DFT results

## BaBi2ZrO6 (R-3)
MACE-MPA-0 (machine-learned potential) results
volume: 18.1 Å³ per atom